Computed values

ordered WSe$_{1.5}$S$_{0.5}$, 2D form by r2SCAN meta-GGA (remark: doubtful) → conduction band minimum below the vacuum level 3.9 eV
Bi$_3$SbS$_6$, 2D form by rSCAN (remark: doubtful) → conduction band minimum below the vacuum level 5.2 eV
SbVC$_2$, 2D form by DFT (PBEsol) (remark: doubtful) → conduction band minimum below the vacuum level 5.3 eV
ordered Mo$_{0.5}$W$_{0.5}$Se$_2$, 2D form by rev-vdW-DF2 → conduction band minimum below the vacuum level 3.9 eV
boron phosphide, 2D form by DFT (PBEsol) → conduction band minimum below the vacuum level 4.3 eV
CdBi2Te4, sheet by r2SCAN meta-GGA → conduction band minimum below the vacuum level 4.4 eV
cadmium chloride, 2D form by DFT (PBE) → conduction band minimum below the vacuum level 4.2 eV
ordered In$_{0.75}$Ga$_{0.25}$Se$_{0.75}$S$_{0.25}$, 2D form, in-plane ε$_{xx}$ = ε$_{yy}$ = +1.2% by HSE06@PBE → conduction band minimum below the vacuum level 4.0 eV
lead selenide, 2D form, uniaxial ΔL/L$_0$ = +0.5% along the in-plane direction orthogonal to a shortest lattice vector by rVV10 → conduction band minimum below the vacuum level 3.5 eV
CdBi2Se4, sheet, on the lattice of PbBi2Se4 by revPBE+D3 → conduction band minimum below the vacuum level 5.1 eV
germanium selenide, 2D form by PW91 → conduction band minimum below the vacuum level 3.5 eV
BiAsSe$_2$Te, 2D form, in-plane ε$_{xx}$ = ε$_{yy}$ = -2% by DFT-LDA (remark: doubtful) → conduction band minimum below the vacuum level 5.0 eV
SnO, sheet, +6% biaxial strain in its plane by r2SCAN meta-GGA → conduction band minimum below the vacuum level 2.7 eV
SnGeO4, sheet by HSE06 hybrid DFT → conduction band minimum below the vacuum level 5.1 eV
WCrO6, sheet by r2SCAN+rVV10 (remark: doubtful) → conduction band minimum below the vacuum level 7.2 eV
SnBi$_2$Se$_4$ (tin bismuth selenide), 2D form by DFT (PBEsol) (remark: doubtful) → conduction band minimum below the vacuum level 5.2 eV
aluminum nitride, 2D form by DFT (PBE) → conduction band minimum below the vacuum level 2.2 eV
Sb2Se2Te, sheet, +3% biaxial strain in its plane by HSE06@PBE (remark: doubtful) → conduction band minimum below the vacuum level 4.6 eV
SnSiCS, 2D form by WC (remark: doubtful) → conduction band minimum below the vacuum level 3.6 eV
bismuth sulfide, 2D form, in-plane ε$_{xx}$ = ε$_{yy}$ = +1% by r2SCAN meta-GGA → conduction band minimum below the vacuum level 4.4 eV
chromium(III) chloride, 2D form, fixed CrBr$_3$ cell by HSEsol → conduction band minimum below the vacuum level 4.8 eV
CdTeMoO$_6$, 2D form, uniaxial ΔL/L$_0$ = +3% along the in-plane direction orthogonal to a shortest lattice vector by r2SCAN+rVV10 → conduction band minimum below the vacuum level 4.8 eV
hafnium nitride chloride, 2D form by revPBE → conduction band minimum below the vacuum level 4.3 eV
CoIrCl$_6$ (cobalt iridium chloride), 2D form, in-plane ε$_{xx}$ = ε$_{yy}$ = +2.25% by HSE03 → conduction band minimum below the vacuum level 5.2 eV